DFT results

Si-terminated fluorite CoSi2(111) / 3 atomic planes of Ta-terminated rock-salt TaN(111) / Si-terminated fluorite CoSi2(111) junction, listed from the bottom up, matched at 9:13:9 surface cells, strained by up to 0.4%, each crystal's close-packed rows turned from the last one's by 14° then 14°, the two leads aligned | PBEsol (remark: the same calculation in r2SCAN missed its lab check; an idealized interface) | lower-interface work of adhesion, CoSi₂/TaN 4.10 J m⁻²